Task: estimate the one-shot HSE06 on r2SCAN+rVV10 orbitals and geometries result for an unsupported 2-cation-layer (001) slab cleaved from ferroelectric o-Hf0.5Zr0.5O2 (Pca21) (polar c axis, alternating Hf and Zr planes, 2 O per 26 Å² cell on each surface replaced by 2 F apiece, surfaces labeled by the as-cut polarization) (remark: not checked against measurements).
Answer: bulk energy difference ΔE, parent phase minus monoclinic (P21/c) phase 66.7 meV per cation

Q: What does r2SCAN+rVV10 give for an unsupported 8-cation-layer (101) slab cleaved from ferroelectric o-ZrO2 (Pca21) (P along c, adsorption of 2 OH⁻ on the P+ surface and 2 H⁺ on the P− surface per 37 Å²) (remark: not checked against measurements)?
A: The bulk energy difference ΔE, parent phase minus monoclinic (P21/c) phase is 34.8 meV per cation.

Task: estimate the r2SCAN+rVV10 result for a free-standing (100) film of 7 cation layers cut from polar orthorhombic (Pmn21) HfO2 (indexed on a 3.4 × 5.1 × 3.8 Å cell, bare) (remark: not checked against measurements).
Answer: bulk energy difference ΔE, parent phase minus monoclinic (P21/c) phase 109.9 meV per cation